First-principles data

Compound  Symmetry  Case  Functional  V/N [Å3/atom]
Ge1 Rh4 Si1 Ti2  #65  -0.75% (001) biaxial strain  PET-OMat-S (machine-learned potential)  14.0
C1 Cr2 N1 Ti2  #74  -  SCAN+rVV10  10.4
Al3 Ir2 Rh1  #65  -  DFT-PBEsol  13.3
NiTa  P4/nmm  -  OFR2  14.1